Compound & Case & Method & Remark & Se–C distance to the 4 nearest C neighbors [Å] & Force constant k of the Se–C stretch (4 nearest C atoms) [eV/Å²] \\
\hline
cubic diamond (carbon) & Se$_{\mathrm{C}}$ defect, charge state +2 & GGA-PBEsol & from a small supercell, whose images affect the defect strongly & 1.78 & 24.4 \\